According to SevenNet-l3i5 (machine-learned potential), Co2FeSi [#131] has a volume of 11.2 Å³/atom.

According to GGA-PBEsol, M'-LuTaO4 (-0.75% equibiaxial strain in (010)) has a hole mass (harmonic mean over directions) of 1.983 m_e, a median energy of the optical transitions of 8.515 eV, an energy relative to the unstrained cell of 1.637 meV/atom and a mean in-plane stress, positive in tension of -2.740 GPa.

According to r²SCAN, Ti9Hg3CN2 [#164] has a theoretical band gap of 0.00 eV.

At the r²SCAN+rVV10 level, SrAsH [#160] (-0.75% equibiaxial strain in (0001)) shows a hole mass (harmonic mean over directions) of 0.283 m_e, a median energy of the optical transitions of 4.513 eV, an energy relative to the unstrained cell of 0.667 meV/atom and a mean in-plane stress, positive in tension of -0.595 GPa.

At the SOGGA11 level, Rh4CoNiAl6 [#12] shows an energy of formation of -0.92 eV/atom.

At the HSE level, SrRh2O6 [#162] shows a density of states within about 0.2 eV of the Fermi level of 0.319 states/eV per atom, a spin polarisation near the Fermi level of -100 % and a largest spin moment on one atom of 0.886 μB.

At the r²SCAN level, Ti2Co3Zn [P-3m1] shows a density of states within about 0.4 eV of the Fermi level of 0.763 states/eV per atom.

According to AM05, Mg3La2O6 [#160] has a volume of 15.2 Å³/atom.

According to TASK, In4Ga2Se5S [#156] has a hole mass (harmonic mean over directions) of 0.429 m_e.

According to HSE, AgCd2AlSe4 [#1] (ordered P1 structure with 54% unlike-atom pairs) has an energy relative to the Cm order of 13.72 meV/atom.

At the GGA-PBEsol level, RaAs2O6 [P-31m] (+0.8% uniaxial strain along [1-100]) shows a mean electron mass of 0.40 m_e.

At the HSE level, V5C3P2 [#166] shows an energy of formation of -0.77 eV/atom.

At the LMBJ level, Ga2S3 [#8] (remark: doubtful) shows a hole mass (harmonic mean over directions) of 1.390 m_e.

According to PET-OMat-S (machine-learned potential), MgZn6Te7 [#160] has an elastic constant C44 of 14.86 GPa, a Poisson's ratio (Hill average) of 0.306, a longitudinal speed of sound in a polycrystal of 3.490 km/s, a transverse speed of sound in a polycrystal of 1.844 km/s and an elastic Debye temperature of 196.9 K.

At the MACE-MPA-0 (machine-learned potential) level, TaNb6 [#139] (+2.4% equibiaxial strain in (001)) shows a volume of 18.7 Å³/atom.

According to r²SCAN, orthorhombic CsPbBr3 [#62] (-2% uniaxial strain parallel to [001]) has an energy relative to the unstrained cell of 0.971 meV/atom and a uniaxial stress, positive in tension of -0.377 GPa.

At the r²SCAN level, PtCuPTe2 [#36] shows an energy of formation of -0.28 eV/atom.

At the LDA level, PbAg2C2O6 [#147] shows a hole mass (harmonic mean over directions) of 3.649 m_e.

At the HSE level, PtSCl2 [P-1] (-2.4% biaxial strain in the (100) plane) shows a theoretical band gap of 2.89 eV.

At the PET-MAD-S 1.6 (machine-learned potential) level, ZrAgIn [P-62m] shows an elastic constant C44 of 58.44 GPa, a Poisson's ratio (Hill average) of 0.339, a longitudinal speed of sound in a polycrystal of 4.040 km/s, a transverse speed of sound in a polycrystal of 1.995 km/s and an elastic Debye temperature of 244.5 K.

According to HSE, Na2Te5 [#12] has a theoretical smallest direct gap of 0.674 eV.

At the rSCAN level, SnZrO3 [#99] (-0.5% uniaxial strain parallel to [110]) shows a mean electron mass of 0.34 m_e.

According to GGA-PBEsol, ordered In0.25Al0.75As [#47] has a volume of 19.3 Å³/atom.

At the GGA-PBEsol level, Pd5Cu [#123] shows a theoretical band gap of 0.00 eV.